Simulation summary

* low quartz (SiO$_2$), V$_{\mathrm{O}}$-H$_{\mathrm{i}}$ associate, charge +1, C1 symmetry, local vibrational mode: the highest of 2 found about its light atoms, mainly a stretch of Si-H: PBEsol at r2SCAN's lattice (remark: further local modes may be missing) mode frequency (harmonic) 2246 cm⁻¹
* Ga-Zn-O in the amorphous phase (Ga:Zn at. ratio 5:1), O atom (bonded to 3 Ga; 2.17 Å from the defect) at an O vacancy (charge +2; the missing O was bonded to 3 Ga and 1 Zn; nearest metals Ga at 2.1 Å, Ga at 2.3 Å, Ga at 2.8 Å, Zn at 2.9 Å and Ga at 3.1 Å): r2SCAN meta-GGA (remark: such values missed their lab check; a learned potential made the glass; includes a lasting rearrangement of the glass) ¹⁷O quadrupolar coupling constant C_Q 5.07 MHz, quadrupolar asymmetry parameter η$_Q$ 0.24
* orthorhombic LuSi (space group Cmcm, orthorhombic), hop of a host Lu atom into an adjacent Lu vacancy, hop length 3.75 Å, hop vector (0, 0, -1) in units of the lattice vectors a, b, c: PBEsol + a wind-force scattering model (remark: the same calculation in r2SCAN missed its lab check; its sign is often wrong in transition metals) electron-wind parameter K = ρZ_wind for I ∥ jump vector, counted negative when the wind drives the atom along the electron flow -215 micro-ohm cm
* 4H-SiC, Zn$_{\mathrm{C}}$ center, 4H, C(h) site, neutral charge state, 2 unpaired electrons, defect concentration 1×10²⁰ cm⁻³: r2SCAN + T-matrix and Boltzmann transport (remark: this method missed its lab check; leaves out scattering by the defect's spin or reorientation) average rate of phonon scattering by defects at 2 THz 2.4 ns⁻¹, average rate of phonon scattering by defects at 3 THz 29 ns⁻¹, average rate of phonon scattering by defects at 4 THz 550 ns⁻¹, average rate of phonon scattering by defects at 6 THz 310 ns⁻¹, average rate of phonon scattering by defects at 8 THz 180 ns⁻¹, average rate of phonon scattering by defects at 12 THz 150 ns⁻¹
* tetragonal (P42/nmc) ZrO2 with Zn on 9.38% of the cation sites and compensating vacancies on 4.69% of the O sites, stress-free, one quasi-random Zr29Zn3O61 cell: r2SCAN+rVV10 (remark: the tetragonal cell is distorted, and is tetragonal only on average) effective coordination number of Zn 4.3, mean Zn bond length 2.016 Å, effective coordination number of Zr 6.6, mean Zr bond length 2.143 Å, effective coordination number of O 3.4, mean O bond length 2.136 Å
* amorphous Al2O3 with 7.2 F per nm², O atom (bonded to C, and to Al of the surface) of intact adsorbed HCOOH, coverage 0.90 per nm²: PBEsol ΔSCF on r2SCAN+rVV10 geometries (remark: not checked against measurements; one small patch, and a learned potential made the glass; the surface is metastable, as it has a lower form) O 1s core-electron binding energy shift (ΔCEBE) relative to O bound to C in an isolated HCOOH molecule 1.50 eV
* Ga-Zn-O in the amorphous phase (Ga:Zn at. ratio 1:2), O atom (bonded to 1 Ga and 2 Zn; 2.84 Å from the defect) at an O vacancy holding two H (charge 0; as two H on metals; the missing O was bonded to 2 Ga and 1 Zn; nearest metals Ga at 1.8 Å, Zn at 2.0 Å, Zn at 2.5 Å, Zn at 2.6 Å and Zn at 3.5 Å): r2SCAN meta-GGA (remark: not checked against measurements; a learned potential made the glass; includes a lasting rearrangement of the glass; with the core hole its sign may differ) initial-state contribution to the O 1s binding energy shift from the average over O atoms in the defect-free film -0.26 eV, initial-state ΔBE(O 1s) vs. the same atom without the defect -0.18 eV
* amorphous multicomponent oxide with In, Ga and Zn cations in a mole ratio of 2:2:1, In atom (bonded to 5 O; 3.27 Å from the defect) at interstitial H (charge +1; as a hydroxyl; nearest metals In at 2.4 Å, In at 2.6 Å, Ga at 2.7 Å, In at 3.1 Å and In at 3.3 Å): r2SCAN meta-GGA (remark: such values missed their lab check, which had only other elements; a learned potential made the glass; includes a lasting rearrangement of the glass; the sign means little, as η is near 1) ¹¹⁵In NQCC (C_Q) 185 MHz, quadrupolar asymmetry parameter η$_Q$ 0.93
* bare, unpassivated (110) NiAl, Ga atom (in Cl2Ga; bonded to 2 Cl, and to 2 Ni of the surface) of reacted GaCl3 (split into Cl2Ga (on Al and Ni) and Cl (on Al and Ni)), 1.08 nm⁻² coverage: r2SCAN+rVV10 (remark: other products may be lower) shortest Ga–Cl bond length 2.14 Å, largest bonded Ga–Cl distance 2.34 Å, minimum Ga–Ni bond distance to the substrate 2.25 Å, largest Ga(adsorbate)–Ni(surface) bond distance 2.78 Å, perpendicular height above the outermost heavy atom of the adsorbate-free substrate 1.9 Å
* isolated system of one neutral nitrogen atom and one neutral copper atom, lowest state found, E$_{int}$/V$_{nn}$, with V$_{nn}$ the nuclear repulsion energy: scalar-relativistic r2SCAN (remark: not checked against measurements) ratio of the interatomic potential to the unscreened nuclear Coulomb repulsion at 1.5 Å -0.000786
* reaction Ru(dmpd)* → Ru(CH3C(CH2)CHC(CH2)CH2)* + H* on Ru(10-15), dmpd: 2,4-dimethylpentadienyl: r2SCAN+rVV10//rev-vdW-DF2 (remark: this method puts whole depositions too far uphill) reaction energy relative to isolated adsorbed species, without coadsorbate interactions -0.27 eV
* reaction Si2H6* → 2 SiH3* on Mo/Si-terminated tetragonal MoSi2(110): rev-vdW-DF2 (remark: this method missed its lab check; it probably has a faster way to split) E$_a$,app (from the gas-phase reactant) -1.77 eV
* the sublimation Sm(C2H12B2N)3(s) → Sm(C2H12B2N)3(g) (C2H12B2N has SMILES [BH3-][N+]([BH3-])(C)C), chain structure, space group P21/c, 4 formula units per primitive cell: rev-vdW-DF2 (remark: this method missed its lab check on differences between like compounds; this functional's sublimation energies depend on the pseudopotentials) static sublimation energy without vibrational contributions 137.1 kJ mol⁻¹, Δ$_{sub}$H at 298 K (approximated by static Δ$_{sub}$E − 2RT) 132.1 kJ mol⁻¹
* gas-phase reaction Al(CH3CH(CH2)CH3)F2 → AlF2 + CH3CH(CH2)CH3: RPBE//PBE0-D3(BJ) (remark: not checked against measurements) 298 K enthalpy of reaction 286.3 kJ mol⁻¹
* gas-phase dissociative electron attachment e⁻ + AlMe(NH3) → Al(NH3)⁻ (as loosely held pieces) + CH3: PBE0-D3(BJ)//ωB97X-D3(BJ) (remark: not checked against measurements) 0 K thermochemical threshold energy 2.66 eV
* InAs:Si (F-43m, [Si] = 1.1×10²¹ cm⁻³, 6.25% of the As sublattice), neutral dopants in a periodic supercell, lattice constants fixed at the undoped r2SCAN+rVV10 values, without SOC: LAK on r2SCAN geometries (remark: not checked against measurements) Fermi level penetration into the valence band (rigid bands of the pure host, same hole density) 0.273 eV, D(E$_F$) for rigid bands of the pure host at matched hole density 6.5e+21 per eV per cm³
* SiO$_2$ on fully relaxed (001) Si$_{0.5}$Ge$_{0.5}$, Ge atom (bonded to 2 Si at 2.40 to 2.43 Å and 2 Ge at 2.44 to 2.47 Å; 1.9 Å into the Si0.5Ge0.5 from the interface) in a stack: PBEsol ΔSCF on HSE06 geometries (remark: atoms' shifts narrowly missed their lab check; one small model of the interface; the alloy is an ordered stand-in) Ge 2p BE shift (reference: mean peak position inside the Si$_{0.5}$Ge$_{0.5}$) 0.00 eV, ΔE$_B$(Ge 2p, initial state) relative to the Si$_{0.5}$Ge$_{0.5}$ interior mean -0.06 eV, final-state (relaxation) component of the Ge 2p chemical shift referenced to the mean peak position inside the Si$_{0.5}$Ge$_{0.5}$ 0.06 eV
* the asymmetric 48.9° grain boundary (1 -4 0)/(-10 -2 7) (Σ51) in bcc W: GGA-PBEsol (remark: not checked against measurements) grain boundary energy per unit area 2.8 J/m²
* Σ75 (7-51)[11-2] symmetric tilt grain boundary in rock-salt ZrN: RPBE (remark: not checked against measurements) grain boundary energy per unit area 1.905 J/m²
* gaseous PH(NH2), name: amidohydridophosphorus: B2GP-PLYP-D3(BJ)//ωB97X-D3(BJ) (remark: not checked against measurements; a structure keeps a stray imaginary mode) first vertical ionization energy 7.43 eV, ionization energy (adiabatic) 7.36 eV, electron affinity (adiabatic) 0.45 eV
* In-Zn-O in the amorphous phase (In:Zn at. ratio 1:5), O atom (bonded to 4 Zn; to 1 In and 3 Zn without the defect; 3.79 Å from the defect) at an O vacancy (charge 0; the missing O was bonded to 3 In and 2 Zn; nearest metals In at 1.5 Å, Zn at 2.2 Å, Zn at 2.3 Å, In at 2.6 Å and In at 2.6 Å): LAK on r2SCAN geometries (remark: such values missed their lab check; a learned potential made the glass) ¹⁷O quadrupolar coupling constant C_Q 1.79 MHz
* isolated Zn atom dissolved in bond-switching-generated amorphous SiO$_2$ of standard density, charge +2 e, most stable site in each amorphous cell, cell-averaged: r2SCAN meta-GGA (remark: the glass is a bond-switching model) QTAIM charge of Zn 1.42 e, total spin moment M$_{tot}$ 0 μ_B
* monoclinic ordered Hf$_{0.5}$Zr$_{0.5}$O$_2$ (space group P2$_1$, monoclinic), La$_{\mathrm{Zr}}$ center, ordered structure, atoms exchanged with the bulk elements: r2SCAN with HSE06 band edges (remark: not checked against measurements) defect formation energy at mid-gap 1.71 eV, energetically most favorable charge state, Fermi level halfway between VBM and CBM -1 e
* isolated system of one neutral potassium atom and one neutral ruthenium atom, lowest state found, E(AB) − E(A) − E(B): scalar-relativistic PBE0 (remark: not checked against measurements) potential energy of interaction with the atoms 0.25 Å apart 8840.7 eV, potential energy of interaction with the atoms 0.3 Å apart 5875.6 eV, potential energy of interaction with the atoms 0.35 Å apart 4041.9 eV, potential energy of interaction with the atoms 0.4 Å apart 2803.0 eV, potential energy of interaction with the atoms 0.45 Å apart 2011.3 eV, potential energy of interaction with the atoms 0.5 Å apart 1483.6 eV
* bare, unpassivated (110) RuAl, C atom (in C10H8Co; bonded to 2 C and Co, and to 2 Ru of the surface; one of 2 alike) of reacted CoCp2 (split into C10H8Co (on Ru) and 2 × H (on Ru)), 1.00 nm⁻² coverage: PBEsol ΔSCF on r2SCAN+rVV10 geometries (remark: not checked against measurements; other products may be lower) C 1s binding energy shift relative to C bonded to 4 H in gas-phase CH$_4$, with the work function of the adsorbate-free surface added -1.43 eV
* In-Zn-O in the amorphous phase (In:Zn at. ratio 2:1), Zn atom (with a share of the trapped electrons; neighbours O at 2.02, 2.04 and 2.11 Å; nearest metal In at 2.65 Å; 3.28 Å from the defect) at interstitial H (charge -1; as a hydroxyl; nearest metals In at 2.5 Å, Zn at 2.6 Å, In at 2.7 Å, In at 2.9 Å and In at 2.9 Å): HSE06 ΔSCF on r2SCAN geometries (remark: not checked against measurements; a learned potential made the glass; it may ionize in a larger cell; metals trap two of the electrons, and in HSE06 such forms are almost never as stable as charge +1; includes a lasting rearrangement of the glass; without the cell's charged background, about 0.2 eV higher per unit of positive charge) zinc 2p core-level binding energy minus its mean value in the film without defects -0.01 eV
* an O vacancy near the interface of amorphous Al2O3 on amorphous InGaZn4O7, 1.0 Å into the amorphous InGaZn4O7 from interface 1, at a site bonded to 1 Al + 2 Ga + 1 Zn: TASK (remark: one site in one model; one charge is only metastable; the glass itself may hold the carrier; not converged with the cell's size; a lower structure may be missing; the same calculation in HSE06 missed its lab check) +2/+1 trap level above the valence band edge of amorphous InGaZn$_4$O$_7$ 2.41 eV
* one added water molecule (whole or as two hydroxyls) in amorphous In-Zn oxide (In:Zn = 5:1), charge 0, as two hydroxyls, with O bonded to In at 2.12 Å, In at 2.12 Å, In at 2.19 Å, and O bonded to Zn at 2.13 Å, Zn at 2.15 Å, In at 2.16 Å: r2SCAN meta-GGA (remark: a learned potential made the glass) highest local vibrational mode frequency of the defect (harmonic, frozen host) 3453 cm⁻¹, Bader charge averaged over those O atoms -1.29 e
* N outdiffusion at Ir(211) (stepped surface), N_sub → N_ads at 1.4 atoms nm⁻², minimum-energy sites, subsurface site taken within the first 2.15 Å: r2SCAN+rVV10 + harmonic transition-state theory on rescaled rev-vdW-DF2 geometries and vibrations log₁₀[k(200 °C)/s⁻¹] 11.4, log₁₀[k(300 °C)/s⁻¹] 11.7, log₁₀[k(400 °C)/s⁻¹] 11.9
* cubic Al (space group Fm$\bar{3}$m, cubic), (7 $\bar{1}$ 1) surface plane, off-cut from (100), not reconstructed: RPBE on rescaled PBEsol geometries (remark: not checked against measurements) surface energy 0.90 J/m²
* the gas-phase ion-pair formation e⁻ + ZrClBr → ZrBr⁺ + Cl⁻ + e⁻: CCSD(T)//ωB97X-D3(BJ) (remark: not checked against measurements) 0 K thermochemical threshold energy 8.37 eV
* zinc-blende GaP (space group F-43m), interstitial P, charge 0, spin 1/2, about Cs symmetry, nucleus: P with 4 Ga at 2.32 to 2.36 Å, 3.79 Å from the atom with the most spin, mean of 2 alike: PBEsol on HSE06 geometries (remark: the isotropic part lacks core polarization; in a test radical the isotropic part was over 25% off the all-electron value) isotropic ³¹P hyperfine coupling constant 50.4 MHz, ³¹P dipolar HFC A$_{dip}$ (A∥ = A$_{iso}$ + 2A_dip) 5.89 MHz